Calculated properties

CdZnS2 [#8], neutral V_Cd (site 1 of 2), 32-atom cell / r²SCAN (remark: doubtful: the moment doesn't fit the electron count, so bands are partly filled on this k-mesh) / total spin magnetic moment of the cell 1.788 μ_B / highest spin magnetic moment among all atomic sites 0.228 μ_B
Mg2Hf2Ti [#139] / r²SCAN / mean density of states in a window of roughly ±0.2 eV centred on E_F 0.647 states/eV per atom
IrCo3Ni2 [P3m1], (11-20) surface, 3.8 Å film / HISS / electron work function 4.4 eV
NiAg8 [I4/mmm], (110) surface, 6.0 Å film / PET-OMat-S (machine-learned potential) / γ_surf 0.8 J/m2
Na2Li2HfO4 [C2/m], (001) surface, 12.2 Å film / PBEsol (remark: doubtful: two programs disagree under PBEsol) / theoretical E_g (direct) 3.148 eV
Li2B2SeS3 [C2] / PBEsol / electron effective mass 0.41 mₑ
Rh3In [#59], (100) surface plane, 4.5 Å film / HSE06 / electron work function 4.6 eV
NbZn2Al [P4/mmm] / rev-vdW-DF2 / mean density of states in a window of roughly ±0.4 eV centred on E_F 0.248 states/eV per atom